According to r2SCAN on HSE06 geometries, interstitial Fe in alpha-Al2O3 (R-3c) (charge -1, spin 1/2, about C1 symmetry, nucleus: Fe with 3 O at 1.86 to 2.08 Å and 3 Al at 2.14 to 2.26 Å, part of the defect and with the most spin) (remark: this charge is never the stable one) has a spin density integrated over the atom's Voronoi cell of 1.135 electrons.
According to r²SCAN, an In atom (bonded to 6 O; 3.33 Å from the defect) at an O vacancy holding one H (charge -1; as H on metal; the missing O was bonded to 2 Ga and 1 Zn; nearest metals Zn at 1.5 Å, Ga at 1.7 Å, Ga at 2.1 Å, In at 3.3 Å and In at 3.8 Å) in InGaZnO4 in a low-density amorphous state at 5.24 g/cm³ (remark: not checked against measurements; a learned potential made the glass; metals trap two of the electrons, and in HSE06 such forms are almost never as stable as charge +1; without the cell's charged background, about 0.2 eV higher per unit of positive charge; with the core hole its sign may differ) has an initial-state contribution to the In 1s binding energy shift from the average over In atoms in the defect-free film of -0.48 eV and a ΔEB(In 1s, initial state) with respect to the same site in the defect-free cell of -0.08 eV.
At the ωB97M-V//ωB97X-D3(BJ) level, the gas-phase dissociation C2F4⁺ → CF2⁺ + CF2 (parent molecule: tetrafluoroethylene) (remark: not checked against measurements) shows a 0 K dissociation energy of 4.42 eV.
At the rev-vdW-DF2//r2SCAN+rVV10 level, iPrNH2 adsorbed on α-cristobalite SiO2(101) with 4.9 single silanols per nm² (coverage 0.61 per nm², intact) (remark: the same calculation in r2SCAN+rVV10 missed its lab check) shows an E_slab+ads − E_slab − E_ads,free of -0.97 eV.
According to HISS, V_O–2H complex near the interface of a-HfO2 on a-InGaZn4O7 (0.9 Å into the amorphous InGaZn4O7 from interface 2) (remark: one site in one model; a metastable level in HSE06; the passivant doesn't stay bonded at the defect; the defect moves or rebonds away from this site; includes a wider rearrangement of the stack; its depth differs with its charge; the same calculation in HSE06 missed its lab check) has an ε(+3/+2) − E_VBM, a-InGaZn4O7 of 1.48 eV.
At the ωB97X-D3(BJ) level, gaseous MoO2Br⁻ (triplet, anion of: bromodioxomolybdenum) (remark: a ground state's spin is unsure) shows a zero-point energy correction of 0.166 eV.
At the rev-vdW-DF2 level, the reaction CFO* → CO* + F* on Mo(110) shows a dTS(C-F), breaking bond of 1.61 Å, a TS imaginary mode frequency with a frozen slab (absolute value) of 239 cm⁻¹, a q_ads(TS), net Bader charge of -1.25 e and a ZPE correction to Ea,fwd of -0.03 eV.
At the r²SCAN level, a Si dangling bond bonded to two C atoms and one N atom near the interface between nitrided SiO$_2$ and 4H-SiC(11$\bar{2}$0) (0.6 Å into the 4H-SiC from interface 1, total charge 0, reaction: Si• + H2O → Si-OH + H) (remark: one path at one site in one model; an end point may not be fully relaxed; more than one step, with one saddle converged; not checked against measurements) shows an energy barrier from the initial state to the transition state of 0.85 eV.
At the CCSD(T)//ωB97X-D3(BJ) level, the dissociative attachment of a free electron to AlF2(NH2) (gas phase, products AlF(NH2)⁻ and F) (remark: not checked against measurements) shows an Eth (thermochemical, 0 K) of 5.34 eV.
According to rev-vdW-DF2, cyclic CCCH2CHCCCHCH2 adsorbed on the Rh(211) surface (remark: this method missed its lab check) has a ΔEf [CH4(g)/H2(g) reference] of 7.54 eV.
At the rev-vdW-DF2 level, Co interstitial impurity inside a free-standing trigonal-prismatic (2H) MoSe2 monolayer (remark: the same atoms are lower as another defect; such values missed their lab check) shows a (0/+) thermodynamic transition level above the valence band edge of -0.07 eV, a (0/+) thermodynamic transition level below the conduction band edge of 1.56 eV, an ε(+1/0) − E_vac of -5.60 eV, a (−/0) thermodynamic transition level above the valence band edge of 0.85 eV, a (−/0) thermodynamic transition level below the conduction band edge of 0.64 eV and an ε(0/-1) − E_vac of -4.68 eV.
According to DD-PBE0, a peroxide O-O bond arising from self-trapping of holes (net charge +2) in amorphous In-Ga-Zn-O with [In]:[Ga]:[Zn] = 1:4:1 (on atoms within a few Å of an O site at the top of the valence band, originally bonded to Ga at 1.82 Å, Ga at 1.91 Å, In at 2.10 Å) (remark: a learned potential made the glass; not checked against measurements, and a related check on crystals missed; a single hole may be bound too weakly; one site in one model; includes a lasting rearrangement of the glass) has a (+/2+) thermodynamic transition level below the conduction band edge of 1.90 eV and a (+/2+) thermodynamic transition level above the valence band edge of 2.26 eV.
At the PBE0-D3(BJ) on r2SCAN+rVV10 geometries level, the reaction Y-O + H2O → Y-OH + H-O of one molecule with one Y-O bond in a-Y2Si2O7 (at one 2.37 Å bond picked as typical, with the attacked Y bonded to 7 O, and the leaving O to 1 Si and 2 Y at angles of 87° and 129° to the bond) (remark: not checked against measurements; a learned potential made the glass; other bonds change too; the search is unsure in glasses with a metal) shows an energy of the molecular precursor state relative to the gas-phase molecule plus the empty glass of 0.85 eV.
At the harmonic transition-state theory on rev-vdW-DF2 level, dissociation of adsorbed SiH2F into SiH2* and F* on Si-terminated Mo3Si(110) (remark: this method missed its lab check on barriers) shows a log10(kf/s⁻¹) at 200 °C of 8.8, a log10(kf/s⁻¹) at 300 °C of 9.4, a log10(kf/s⁻¹) at 400 °C of 9.9 and a log₁₀(k_−1/s⁻¹), reverse step, per site with θ = 1 for each reacting adsorbate, T = 300 °C of 9.4.
According to r²SCAN, an O atom (bonded to 1 In and 3 Zn; 3.10 Å from the defect) at an O vacancy holding one H (charge +1; as H on metal; the missing O was bonded to 1 In and 3 Zn; nearest metals Zn at 1.9 Å, In at 1.9 Å, Zn at 2.1 Å, Zn at 2.6 Å and Zn at 3.3 Å) in amorphous In-Zn mixed oxide with a molar In-to-Zn ratio of 1:1 (remark: such values missed their lab check; a learned potential made the glass) has a ¹⁷O C_Q of -1.36 MHz and an asymmetry ηQ of the quadrupole coupling tensor of 0.22.
At the LDA level, Ge-substituted perovskite CaTiO3 (1 Ge on Ti sites per 8 formula units) (stress-free, space group P-1, pseudocubic axes a ≤ b ≤ c, single domain at 0 K and fixed strain) (remark: the same calculation in r2SCAN+rVV10 missed its lab check; functionals disagree over twofold along one direction; r2SCAN+rVV10 overestimates undoped CaTiO3's permittivity) shows a min. principal dielectric constant (static) of 102, a middle eigenvalue of the static dielectric tensor of 122 and a largest principal static dielectric constant of 131.
According to transition-state theory on HSE06-D3(BJ)//r2SCAN+rVV10, MoCl5 adsorbed on a full inhibitor layer of butanethiol (bound by BuSH + OH* → C4H9S* + H2O; 2.7 per nm²), less one molecule per cell, on amorphous TiO2 with 4.1 OH per 100 Å² of surface (1.46 nm² cell) (remark: not checked against measurements; one patch of a glass that a learned potential made; with estimated vibrations) has an Arrhenius activation energy for molecular desorption (400 °C) of 1.88 eV, a log10 of the molecular desorption rate constant in s⁻¹ at 250 °C of 0.4, a log10 of the molecular desorption rate constant in s⁻¹ at 400 °C of 4.5 and a log10 of the molecular desorption rate constant in s⁻¹ at 550 °C of 7.1.
At the r2SCAN+rVV10 level, Ruddlesden-Popper Sr4Ti3O10 ((001) film at -0.5% biaxial strain, space group Cmce) (remark: not checked against measurements) shows an O contribution to the valence band maximum of 0.98 and a fraction of Ti character at the bottom of the conduction band of 0.95.
At the r2SCAN ΔSCF on r2SCAN+rVV10 geometries level, a C atom (in C3H7O2; bonded to 2 H and 2 C) of reacted EtCOOH (turned into C3H7O2 (with H from the slab, on Si)) on Si0.5Ge0.5(100)(2×1) surface with one hydrogen atom bonded to each end of every dimer (coverage 0.82 per nm²) (remark: not checked against measurements; one random arrangement of the alloy; other products may be lower) shows a core-level C 1s binding-energy shift (relative to C bonded to 2 H and 2 C in gaseous EtCOOH) of -1.55 eV, an initial-state part of the C 1s shift (relative to C bonded to 2 H and 2 C in gaseous EtCOOH) of -0.12 eV and a final-state (screening) part of the C 1s shift (relative to C bonded to 2 H and 2 C in gaseous EtCOOH) of -1.43 eV.
According to CCSD(T)//ωB97X-D3(BJ), the gas-phase dissociative electron attachment e⁻ + AlPhCl → AlPh + Cl⁻ (remark: not checked against measurements) has an Eth (thermochemical, 0 K) of 0.03 eV.
At the CCSD(T)//ωB97X-D3(BJ) level, the gas-phase reaction e + SiFCl2Br → SiCl2Br + F⁺ + 2e (remark: not checked against measurements) shows an Eth (thermochemical, 0 K) of 23.92 eV.
At the r²SCAN level, the nearest metal to an H on metal at an O vacancy holding one H (charge -1; with two electrons trapped on metals) in amorphous In-Ga oxide (In:Ga = 3:1) (remark: such values missed their lab check; a learned potential made the glass; most sites may ionize in a larger cell; some sites include a lasting rearrangement of the glass; most sites are probably less stable than at charge +1) shows a gallium-71 quadrupolar coupling magnitude C_Q averaged across 5 sites where the atom is gallium of 16.2 MHz, a ⁷¹Ga nuclear quadrupole coupling constant C_Q (smallest absolute value, 5 sites with Ga in that position) of 10.7 MHz, a ⁷¹Ga QCC magnitude (C_Q), max. of 5 sites where the metal is Ga of 22.8 MHz and a standard deviation (1σ) of the magnitude of the ⁷¹Ga quadrupolar coupling constant C_Q over 5 sites where that atom is Ga of 4.4 MHz.
According to transition-state theory on rev-vdW-DF2//r2SCAN+rVV10, the reaction C3H7ClSi* → C3H7* + ClSi* at a full inhibitor layer of trichloro(propyl)silane (bound by Si(nPr)Cl3 → SiC3H7Cl* + 2 Cl*; 1.3 per nm²) on clean ruthenium (0001) surface (1.57 nm² cell) (remark: r2SCAN+rVV10 missed its lab check on layers' densities and losses; a higher saddle may lie on the way; an unconfirmed saddle; the products may lie far above their lowest places; with estimated vibrations) has a log kb (base 10, backward reaction, s⁻¹) at 250 °C of 8.7.
At the r²SCAN level, Al on Si's site in CoSi2 (Fm-3m) (remark: not checked against measurements) shows a formation energy above that of the most favorable Al site, at the Co-rich extreme where the formation energy of a native defect falls to zero of 0.00 eV, a formation energy above that of the most favorable Al site, at the Si-rich extreme where the formation energy of a native defect falls to zero of 0.00 eV and a defect formation energy relative to the lowest-energy Al site, with chemical potentials halfway between their extremes of 0.00 eV.
According to LDA on r2SCAN+rVV10 geometries, Zr-for-Hf substitution at the (010)-plane 180° ferroelectric domain wall in o-phase (Pca2_1) Hf0.5Zr0.5O2 (with the tetragonal pattern reversed and the polar layers in register, which is locally Pbca, cations ordered in planes that alternate along c, charge 0, defect at (0, 0, 0) of the non-polar parent's cell, one defect per 53 Å² of wall, wall moving with oxygen crossing the cation plane) (remark: not checked against measurements) has a migration barrier for the domain-wall step through the defect, easier direction of 0.764 eV, a ΔE‡ of the domain-wall step through the defect, harder direction of 0.771 eV, a ΔE_barrier for the DW to pass the defect, overall, easier direction of 0.773 eV, an overall energy barrier for the domain wall to pass the defect, harder direction of 0.774 eV and a ΔE‡ for motion of the undefected domain wall, same area of wall of 0.766 eV.
According to binary-encounter-Bethe (BEB) theory on Hartree-Fock orbitals with an ωB97M-V threshold, gaseous AlH2(CF3) (name: dihydrido(trifluoromethyl)aluminium) (remark: not checked against measurements) has a ⟨σ_ion v⟩ for Maxwellian electrons at kT_e = 2 eV of 1.1e-16 m³/s, a ⟨σ_ion v⟩ for Maxwellian electrons at kT_e = 3 eV of 1e-15 m³/s, a ⟨σ_ion v⟩ for Maxwellian electrons at kT_e = 5 eV of 7.6e-15 m³/s and a ⟨σ_ion v⟩ for Maxwellian electrons at kT_e = 10 eV of 4.5e-14 m³/s.
At the PBEsol level, HfO2:Sn (12.5 cat%) in the monoclinic P21/c phase (stress-free, one quasi-random Hf28Sn4O64 cell) (remark: not checked against measurements) shows an average high-frequency dielectric constant ε∞ of 4.96.
According to PBEsol on HSE06 geometries, the mean line of the regular O atoms inside the amorphous SiO2 in a stack of SiO2 on relaxed Si0.5Ge0.5(001) (remark: one small model of the interface; the alloy is an ordered stand-in) has a site-to-site standard deviation of the initial-state O 1s binding energy shift of 0.12 eV.
At the r²SCAN level, an O atom (neighbours Ga at 1.85 Å (which has 4 O), Zn at 2.05 Å (5 O), In at 2.19 Å (4 O), In at 2.39 Å (6 O); 2.62 Å from the defect) at interstitial H (charge -1; as H on metal; nearest metals In at 1.8 Å, Zn at 2.0 Å, In at 2.8 Å, Ga at 2.9 Å and Zn at 3.2 Å) in amorphous indium gallium zinc oxide with an atomic ratio of In:Ga:Zn = 1:3:2 (remark: not checked against measurements; a learned potential made the glass; usually not the lowest form at this charge; without the cell's charged background, about 0.2 eV higher per unit of positive charge; with the core hole its sign may differ) shows an initial-state contribution to the O 1s binding energy shift from the average over O atoms in the defect-free film of -0.29 eV and a ΔEB(O 1s, initial state) with respect to the same site in the defect-free cell of -0.35 eV.
According to r2SCAN with HSE06 band edges, Sb replacing Ta in orthorhombic Ta3N5 (on the 8f site with 6 N neighbours at a mean 2.09 Å, with chemical potentials relative to the elements of 0 eV for Sb and -1.68 eV for Ta) (remark: the defect may not keep this charge in a larger cell; not checked against measurements) has a formation energy (charge -1, Fermi level at VBM) of 6.30 eV.
At the LDA level, perovskite SrTiO3 with 1 Mg_Ti and 2 Nb_Ti substitutions in 4 formula units (lowest arrangement found, stress-free, space group P1, pseudocubic axes a ≤ b ≤ c, single domain at 0 K and fixed strain) (remark: the same calculation in r2SCAN+rVV10 missed its lab check; functionals disagree on how polar it is; the cell is polar, so this may be a frozen ferroelectric's response; omits the quantum motion that keeps real SrTiO3 non-polar) shows a min. principal dielectric constant (static) of 208, a middle eigenvalue of the static dielectric tensor of 223 and a largest principal static dielectric constant of 357.
At the rev-vdW-DF2//r2SCAN+rVV10 level, the reaction 1/2 H2(g) → H(surface) on NiAl(110) + 26.0 H/nm² (adsorbed on the bare surface) (0.92 nm² cell) (remark: r2SCAN+rVV10 missed its lab check; a rebuilt layer, which a real surface needn't reach) shows an avg. reaction energy, zero to current coverage of 0.04 eV and an average reaction energy from 17.3 per nm² to this coverage of 0.35 eV.